First-principles data

Within r2SCAN, CaMgAl in C2/m is found to have a unit-cell edge length a of 10.21 angstrom, a lattice constant b of 5.905 angstrom and a length of lattice vector c of 5.950 angstrom.
SrMnF6 in R-3m was studied in HISS, where its net spin moment equals 0.38 μ_B/atom.
An Al substitutional on Sn in ZrSnS2Se2 in P-3m1 (1/4 substitution) was studied in HSE06+D3(BJ), where its theoretical largest energy gap near the Fermi level equals 0.549 eV and its theoretical HOMO-LUMO gap equals 0.000 eV.
cubic Laves phase PuPt2 was studied in PBEsol, where its average DOS within approximately ±0.4 eV of the Fermi level equals 2.221 states/eV per atom, its near-E_F spin polarization equals 79.70 % and its largest local magnetic moment (spin contribution) equals 4.968 μB.
A Bi substitutional on Se in zinc blende beryllium selenide (1/27 substitution) was studied in PBEsol (remark: doubtful), where its substitution energy equals 4.05 eV.
Within PBEsol, a (100) film of ZrAu2 (thickness of about 7 Å, with substitution of the outermost Au by Cu) is found to have an average DOS within approximately ±0.2 eV of the Fermi level of 0.689 states/eV per atom, a near-E_F spin polarization of 22.41 % and a largest local magnetic moment (spin contribution) of 0.390 μB.
A Bi substitutional on Ta in TaVN in P3m1 (1/9 substitution) was studied in vdW-DF-cx (remark: doubtful: it includes the strain energy of another functional's geometry), where its substitution energy equals 4.29 eV.
Within PET-OMat-S (machine-learned potential), AlB7Sb8 in Imm2 is found to have an aggregate compressional wave velocity V_P of 5.065 km s⁻¹, a v_t (polycrystal) of 2.900 km s⁻¹ and a Debye temperature (elastic) of 348.0 K.
A sheet of Ag2TeI6 was studied in PBEsol+D3, where its conduction band minimum below the vacuum level equals 4.37 eV.
A neutral Ni interstitial in SrNi6P2 in P4/mmm (36-atom cell, from the pure elements) was studied in PBEsol, where its defect formation energy equals 1.46 eV.
Within PBEsol, the Ga2AlNAs2 (010) surface in Cm (slab thickness = 7.5 Å) is found to have a surface energy σ of 0.64 J m⁻².
the In2VO5 (001) surface in Cmcm (slab thickness = 15.4 Å) was studied in PBEsol, where its average DOS within approximately ±0.2 eV of the Fermi level equals 0.214 states/eV per atom, its near-E_F spin polarization equals 91.61 % and its largest local magnetic moment (spin contribution) equals 1.049 μB.
Within r2SCAN+SOC, the Ta2Mo5 (10-11) surface in R-3m (slab thickness = 3.8 Å) is found to have an average DOS within approximately ±0.2 eV of the Fermi level of 1.204 states/eV per atom.
The (110) surface of CoSn4 in I41/acd (4.3 Å film) was studied in HSE06, where its average DOS within approximately ±0.2 eV of the Fermi level equals 0.326 states/eV per atom.
MgZn2S2Te in Imm2 was studied in HSE06, where its volume equals 23.8 Å³/atom.
Y2Fe2In in P2/m was studied in PBEsol, where its bulk elastic modulus equals 88 GPa.
Within HSE06, a Mn substitutional on Mg in Mg4Rh7As6 in Im-3m (1/8 substitution) is found to have an average DOS within approximately ±0.4 eV of the Fermi level of 0.258 states/eV per atom, a near-E_F spin polarization of -0.68 %, a net spin magnetic moment per cell of 4.468 μB and a largest local magnetic moment (spin contribution) of 4.548 μB.
SrCa5O6 in C2/m was studied in MACE-MPA-0 (machine-learned potential), where its volume equals 14.7 Å³/atom.
Within HSE06, the TaAu2Cu (110) surface in P4mm (slab thickness = 6.1 Å) is found to have an electron work function of 4.47 eV.
Within SCAN, a neutral La vacancy in LaGa3 in P63/mmc (24-atom cell, Ga-rich) (remark: doubtful: it includes the strain energy of another functional's geometry) is found to have a defect formation energy of 1.81 eV.
Within mBEEF, the (010) surface of In2TeMoO8 in Cmmm (6.9 Å film) is found to have an ionization potential of 5.98 eV.
A Te substitutional on Se in BeAg2SiSe4 in I-4 (1/16 substitution) was studied in HSE06, where its theoretical largest energy gap near the Fermi level equals 2.371 eV and its theoretical HOMO-LUMO gap equals 2.371 eV.
Within r2SCAN, Ti5AuIn4 in P4/mmm is found to have an average DOS within approximately ±0.2 eV of the Fermi level of 0.784 states/eV per atom.
Sn substituting for S (site 8 of 8) in ZnS in P3m1 (1 in 24) was studied in r2SCAN, where its net spin magnetic moment per cell equals 2 μB and its largest local magnetic moment (spin contribution) equals 0.371 μB.